{"compound": "ordered Hf₀.₂₅Zr₀.₇₅N", "space_group": "R3̄m", "system": "compare: mixture", "method": "BEEF-vdW against the same mixture relaxed again", "BEEF-vdW decomposition energy ΔE_d (compound minus competing-phase mixture) [meV atom⁻¹]": 19}
{"compound": "HfTa5C5", "space_group": "C2/m", "system": "compare: mixture", "method": "BEEF-vdW against the same mixture relaxed again", "BEEF-vdW decomposition energy ΔE_d (compound minus competing-phase mixture) [meV atom⁻¹]": 27}
{"compound": "Ti₄NbN₄", "space_group": "I4/m", "system": "compare: mixture", "method": "BEEF-vdW against the same mixture relaxed again", "BEEF-vdW decomposition energy ΔE_d (compound minus competing-phase mixture) [meV atom⁻¹]": 28}
{"compound": "SrPd₂Pt₃", "space_group": "P6/mmm", "system": "compare: mixture", "method": "BEEF-vdW against the same mixture relaxed again", "BEEF-vdW decomposition energy ΔE_d (compound minus competing-phase mixture) [meV atom⁻¹]": -13}